r²SCAN+rVV10 predicts that BaCaBi (space group #139) has a largest atomic magnetic moment of 0.05 μB, a μ_0M_s of 0.02 T and an absolute spin polarisation at the Fermi level of 9 %.
r²SCAN gives CuZn8Ta15N32 (space group P1) a largest atomic magnetic moment of 0.34 μB and a μ_0M_s of 0.04 T.
r²SCAN+U gives CuCd2(PO4)2 (space group #14) a largest atomic magnetic moment of 0.75 μB, a μ_0M_s of 0.00 T and an energy by which FM order is favored over the best competing order of -5 meV per magnetic atom.
r²SCAN gives UCo5 (space group #166) a largest atomic magnetic moment of 2.15 μB, a μ_0M_s of 0.73 T and an absolute spin polarisation at the Fermi level of 60 %.
r²SCAN predicts that Fe7Co4Ga (space group #123) has a largest atomic magnetic moment of 2.99 μB, a μ_0M_s of 2.14 T, an absolute spin polarisation at the Fermi level of 19 % and an energy by which FM order is favored over the best competing order of 147 meV per magnetic atom.
r²SCAN gives CrVS3 (space group #11) a largest atomic magnetic moment of 2.69 μB, a μ_0M_s of 0.00 T and an energy by which FM order is favored over the best competing order of -17 meV per magnetic atom.
r²SCAN gives La5Sb3 (space group #193) (remark: the magnetic order is undecided) a largest atomic magnetic moment of 0.30 μB, a μ_0M_s of 0.08 T, an absolute spin polarisation at the Fermi level of 16 % and an energy by which FM order is favored over the best competing order of 2 meV per magnetic atom.
r²SCAN gives Ca8Y (space group #139) a largest atomic magnetic moment of 0.58 μB, a μ_0M_s of 0.00 T, an absolute spin polarisation at the Fermi level of 0.00 % and an energy by which FM order is favored over the best competing order of -31 meV per magnetic atom.
r²SCAN+U gives Mn2GaO4 (space group #74) a largest atomic magnetic moment of 4.01 μB, a μ_0M_s of 0.00 T and an energy by which FM order is favored over the best competing order of -30 meV per magnetic atom.
HSE gives Li16MnFe8B7O32 (space group #5) (remark: the magnetic order is undecided) a largest atomic magnetic moment of 3.80 μB, a μ_0M_s of 0.11 T and an energy by which FM order is favored over the best competing order of -59 meV per magnetic atom.
r²SCAN+rVV10 predicts that FeCo5 (space group Cmmm) has a largest atomic magnetic moment of 2.94 μB, a μ_0M_s of 2.11 T, an absolute spin polarisation at the Fermi level of 56 % and an energy by which FM order is favored over the best competing order of 157 meV per magnetic atom.
r²SCAN gives Cr3Al (space group #223) a largest atomic magnetic moment of 2.94 μB, a μ_0M_s of 0.00 T, an absolute spin polarisation at the Fermi level of 0.00 % and an energy by which FM order is favored over the best competing order of -157 meV per magnetic atom.
r²SCAN predicts that PuAg2 (space group Immm) has a largest atomic magnetic moment of 5.28 μB, a μ_0M_s of 0.00 T, an absolute spin polarisation at the Fermi level of 0.00 % and an energy by which FM order is favored over the best competing order of -11 meV per magnetic atom.
r²SCAN+rVV10 predicts that BiCoO(AsO4) (space group #2) has a largest atomic magnetic moment of 2.53 μB, a μ_0M_s of 0.00 T and an energy by which FM order is favored over the best competing order of -8 meV per magnetic atom.
r²SCAN predicts that Sr3PbNiO6 (space group #167) has a largest atomic magnetic moment of 1.61 μB, a μ_0M_s of 0.00 T and an energy by which FM order is favored over the best competing order of -2 meV per magnetic atom.
r²SCAN+U predicts that Co2(PO4)F (space group #9) has a largest atomic magnetic moment of 2.64 μB, a μ_0M_s of 0.00 T and an energy by which FM order is favored over the best competing order of -6.2 meV per magnetic atom.